Simulation summary

| Formula | System | Theory | Remark | Mean cation Bader charge Q_B in cation layer 7 from the positively polarised surface [e] | Mean cation Bader charge Q_B in cation layer 8 from the positively polarised surface [e] |
|---|---|---|---|---|---|
| unsupported (101) nanosheet comprising 8 cationic layers of orthorhombic Pca21-Hf₀.₅Zr₀.₅O₂ | polarization along c, alternating Hf and Zr planes, 1 O per 37 Å² cell on each surface replaced by 2 F each | r2SCAN+rVV10 | not checked against measurements; it may have no barrier to the lower form; only metastable | 2.66 | 2.68 |
| unsupported (011) nanosheet comprising 8 cationic layers of orthorhombic Pca21-ZrO₂ | polar axis ∥ c, 3 O_ads (peroxide)/38 Å² on each face | r2SCAN+rVV10 | not checked against measurements | 2.68 | 2.61 |